Within r²SCAN, monoclinic CaScGaSiO6 in P21/c, no. 14 is found to have a mass density of 3.88 g/cm³, a decomposition energy (negative if stable) of 15 meV atom⁻¹ and a crystal binding energy relative to isolated atoms of 6.20 eV/atom. Within r²SCAN, Ti12Mo4N15 in P-3m1 is found to have a mass density of 6.38 g/cm³, a decomposition energy (negative if stable) of 64 meV atom⁻¹, a crystal binding energy relative to isolated atoms of 6.40 eV/atom and a D(EF) of 0.46 per eV per atom. monoclinic ScSeS in P21/c, no. 14 was studied in r²SCAN, where its mass density equals 4.53 g/cm³, its decomposition energy (negative if stable) equals 221 meV atom⁻¹ and its crystal binding energy relative to isolated atoms equals 4.72 eV/atom. tetragonal PbBiAlTiO6 in P4/m, no. 83 was studied in GGA-PBEsol, where its mass density equals 6.99 g/cm³ and its decomposition energy (negative if stable) equals 72 meV atom⁻¹.